Within PET-OMat-S (machine-learned potential), Mn2ZnC [R-3m] (remark: without LO-TO splitting) is found to have a top optical phonon of 640 cm⁻¹.

K2TlCl3 [No. 71] was studied in PET-OMAD-S (machine-learned potential) (remark: without LO-TO splitting), where its top optical phonon equals 139 cm⁻¹.